| compound | space group | method | volume [Å³ per atom] |
|---|---|---|---|
| BiSbSe3 | R3m | SevenNet-l3i5+D3(BJ) (machine-learned potential) | 27.0 |